Simulation summary

crystal & system & theory & remark & shortest bond from adsorbate Si to surface Ru [Å] & shortest bond from adsorbate Si to surface Si [Å] & shortest bond from adsorbate H to surface Ru [Å] & longest Si-H bond length within the adsorbate [Å] & longest Si-Si bond length within the adsorbate [Å] \\
\hline
Si3H8 adsorbed on Ru/Si-terminated CsCl-type RuSi(110) precovered with 3.1 PF3 per nm² & 0.97 nm² cell & rev-vdW-DF2 & an adsorbate has partly split; it may split as it lands & 2.43 & 2.89 & 1.72 & 1.68 & 2.82 \\